1. H loss from SiH2Cl2* to give SiHCl2* and H* on the Si-terminated (110) facet of Mo3Si already carrying 8.9 Cl adatoms per nm², periodic surface cell of 1.35 square nanometres: harmonic transition-state theory on rev-vdW-DF2 (remark: this method missed its lab check on clean surfaces' barriers; it may split as it lands; the barrier may be too low, as DFT didn't follow the whole path) log10 of the forward rate coefficient in s⁻¹ at 200 °C -9.3, log10 of the forward rate coefficient in s⁻¹ at 300 °C -5.8, log10 of the forward rate coefficient in s⁻¹ at 400 °C -3.4
2. C (Fd-3m), Al on C's site next to B on C's site, charge -1, spin 1/2, about C3v symmetry, nucleus: C with 4 C at 1.53 to 1.55 Å, 2.57 Å from the atom with the most spin, mean of 6 alike: DD-PBE0 on HSE06 geometries carbon-13 contact hyperfine coupling 3.63 MHz, ¹³C anisotropic hyperfine parameter b (A∥ = a + 2b) 1.00 MHz, atomic spin population (Voronoi partitioning) 0.005 electrons
3. monoclinic HfO2(001) sandwiched between Ti3AlC(001) electrodes, added O atom (bonded to 1 Al at 1.86 Å and 2 Hf at 2.02 to 2.20 Å; 1.9 Å into the monoclinic HfO2(001) from the electrode's outer plane) at interstitial O (1.9 Å into the monoclinic HfO2(001) from the electrode's outer plane) in a stack: r²SCAN ΔSCF (remark: atoms' shifts narrowly missed their lab check; one small model of the interface; the stack's own moments are left out; the oxide's binding energies are probably too high) O 1s BE (vs. EF, calibrated to one measured line) 530.90 eV
4. rhodium silicide (Pnma), substitutional Cu on the Si site, rich limits from the elemental reference phases or the onset of spontaneous vacancy formation, neglecting secondary compound phases: PBEsol on r²SCAN geometries (remark: not checked against measurements) heat of solution of bulk copper at the Rh-rich limit 0.79 eV, heat of solution of bulk copper at the Si-rich limit 2.56 eV
5. short-circuited metal-insulator-metal stack (metal: W(110), insulator: wurtzite Al0.67Sc0.33N(0001)), 8 cation planes thick, ordered alloy with zigzag chains of the rarer cation, bcc W strained to fit the film, abrupt single-domain model, with 1/3 N removed for each outermost cation at its top interface, at the bottom electrode: RPBE on r²SCAN+rVV10 geometries (remark: the same calculation in r2SCAN+rVV10 missed its lab check; includes any change in the interface's bonding) Φn(P away from electrode) − Φn(P toward electrode) -0.47 eV
6. gas-phase dissociative ionization e⁻ + PdF(acac) → Pd(acac) + F⁺ + 2 e⁻, acac: acetylacetonato: PBE0-D3(BJ)//ωB97X-D3(BJ) (remark: not checked against measurements) thermochemical threshold Eth(0 K) 20.89 eV
7. amorphous In-Ga-Zn oxide (In:Ga:Zn = 1:3:2), Ga atom (bonded to 4 O at 1.82 to 1.89 Å) (the lower in coupling of 2 such), defect-free, quenched sample 8: LAK on r²SCAN geometries (remark: such values missed their lab check; a learned potential made the glass; the sign means little, as η is near 1) quadrupole interaction constant C_Q of the ⁷¹Ga nucleus -21.5 MHz
8. gallium vacancy near the heterointerface of pseudomorphic Al0.5Ga0.5N grown on GaN(0001), 1.0 Å into GaN off interface 1, the Ga polar face (0001) of GaN abutting Al0.5Ga0.5N, 4 N bonds, Fermi level at the valence-band edge of GaN, Ga referenced to α-Ga: r2SCAN (remark: one site in one model; a broken-symmetry spin state; not checked against measurements) formation energy, charge state +1 7.39 eV